{"formula": "cleavage of CO2* into CO* and O* on Ru(0001) with 5.9 CO per nm² preadsorbed", "case": "surface cell area 1.02 nm²", "xc": "harmonic transition-state theory on optB88-vdW//rev-vdW-DF2", "remark": "the same calculation in rev-vdW-DF2 missed its lab check on clean surfaces' barriers", "log10(kf/s⁻¹) at 200 °C": 11.1, "log10(kf/s⁻¹) at 300 °C": 11.6, "log10(kf/s⁻¹) at 400 °C": 11.9, "log10 kb (s⁻¹ per site, unit coverages) at 300 °C": -0.7}
{"formula": "the reaction Si2Cl6* → SiCl2SiCl3* + Cl* on Si-terminated IrSi(011) (axes b < a < c)", "xc": "harmonic transition-state theory on r²SCAN+rVV10//rev-vdW-DF2", "remark": "the same calculation in rev-vdW-DF2 missed its lab check on barriers", "log10(kf/s⁻¹) at 200 °C": 4.5, "log10(kf/s⁻¹) at 300 °C": 5.9, "log10(kf/s⁻¹) at 400 °C": 6.8, "log10 kb (s⁻¹ per site, unit coverages) at 300 °C": -12.5, "log10 γ at 300 °C, γ = reaction probability per gas-surface collision": -5.7}
{"formula": "surface reaction HCO_ads → CH_ads + O_ads on single-crystal Ir(211)", "xc": "harmonic transition-state theory on RPBE//rev-vdW-DF2", "log10(kf/s⁻¹) at 200 °C": -1.9, "log10(kf/s⁻¹) at 300 °C": 0.6, "log10(kf/s⁻¹) at 400 °C": 2.4, "log10 kb (s⁻¹ per site, unit coverages) at 300 °C": -1.9}
{"formula": "the reaction WO2Cl2* + H* → WO2Cl* + HCl* on W(110)", "xc": "harmonic transition-state theory on r²SCAN+rVV10//rev-vdW-DF2", "remark": "the same calculation in rev-vdW-DF2 missed its lab check on barriers; a pose with a barely broken bond is lower; probably too high; no saddle, and the path may rise further", "log10 of the forward rate coefficient in s⁻¹ per surface site at 200 °C, for unit coverages of the reactants": -10.1, "log10 of the forward rate coefficient in s⁻¹ per surface site at 300 °C, for unit coverages of the reactants": -5.7, "log10 of the forward rate coefficient in s⁻¹ per surface site at 400 °C, for unit coverages of the reactants": -2.6}
{"formula": "the reaction Al(N(CH3)2)(CH3)* → Al(CH3)* + N(CH3)2* on Mo(111)", "xc": "harmonic transition-state theory on optB88-vdW//rev-vdW-DF2", "remark": "the same calculation in rev-vdW-DF2 missed its lab check on barriers", "log10(kf/s⁻¹) at 200 °C": 8.9, "log10(kf/s⁻¹) at 300 °C": 9.7, "log10(kf/s⁻¹) at 400 °C": 10.3, "log10 kb (s⁻¹ per site, unit coverages) at 300 °C": 9.8}
{"formula": "reaction AlH(hfac)* → Al(hfac)* + H* on Rh(111)", "case": "hfac: hexafluoroacetylacetonate", "xc": "harmonic transition-state theory on rev-vdW-DF2", "remark": "this method missed its lab check on barriers", "log10(kf/s⁻¹) at 200 °C": 12.7, "log10(kf/s⁻¹) at 300 °C": 12.8, "log10(kf/s⁻¹) at 400 °C": 13.0, "log10 kb (s⁻¹ per site, unit coverages) at 300 °C": 12.6}
{"formula": "reaction Ti(CH3NCH2)(N(CH3)2)2(Cp)* → Ti(N(CH3)2)2(Cp)* + CH3NCH2* on Al-terminated γ-TiAl(110)", "xc": "harmonic transition-state theory on optB88-vdW//rev-vdW-DF2", "remark": "the same calculation in rev-vdW-DF2 missed its lab check on barriers; the program warned about an electronic state", "log10(kf/s⁻¹) at 200 °C": 7.7, "log10(kf/s⁻¹) at 300 °C": 8.4, "log10(kf/s⁻¹) at 400 °C": 8.9, "log10 kb (s⁻¹ per site, unit coverages) at 300 °C": -1.3}
{"formula": "surface dissociation step AlHF* + * → AlH* + F* on Al/Ni-terminated NiAl(110)", "xc": "harmonic transition-state theory on RPBE//rev-vdW-DF2", "log10(kf/s⁻¹) at 200 °C": 3.9, "log10(kf/s⁻¹) at 300 °C": 5.5, "log10(kf/s⁻¹) at 400 °C": 6.6, "log10 kb (s⁻¹ per site, unit coverages) at 300 °C": 12.5}
{"formula": "fragmentation of adsorbed CHCC into CH and C2 adspecies on Si-terminated t-MoSi2(112)", "xc": "harmonic transition-state theory on r²SCAN+rVV10//rev-vdW-DF2", "remark": "the same calculation in rev-vdW-DF2 missed its lab check on barriers; the surface itself rearranges; a much lower path may exist", "log10(kf/s⁻¹) at 200 °C": -9.9, "log10(kf/s⁻¹) at 300 °C": -5.9, "log10(kf/s⁻¹) at 400 °C": -3.1, "log10 kb (s⁻¹ per site, unit coverages) at 300 °C": 1.3}
{"formula": "reaction CuO(dmap)* → CuO* + dmap* on Cu(111)", "case": "dmap: 1-dimethylamino-2-propoxide", "xc": "harmonic transition-state theory on RPBE//rev-vdW-DF2", "log10(kf/s⁻¹) at 200 °C": 4.0, "log10(kf/s⁻¹) at 300 °C": 5.6, "log10(kf/s⁻¹) at 400 °C": 6.7, "log10 kb (s⁻¹ per site, unit coverages) at 300 °C": 12.1}
{"formula": "formation of NH2* and HF* from NH3* and F* on the Si-terminated (021) surface of C49-TiSi2 (lattice constants a < c < b)", "xc": "harmonic transition-state theory on optB88-vdW//rev-vdW-DF2", "remark": "the same calculation in rev-vdW-DF2 missed its lab check on barriers", "log10 of the forward rate coefficient in s⁻¹ per surface site at 200 °C, for unit coverages of the reactants": 3.7, "log10 of the forward rate coefficient in s⁻¹ per surface site at 300 °C, for unit coverages of the reactants": 5.3, "log10 of the forward rate coefficient in s⁻¹ per surface site at 400 °C, for unit coverages of the reactants": 6.5, "log10 kb (s⁻¹ per site, unit coverages) at 300 °C": 7.8}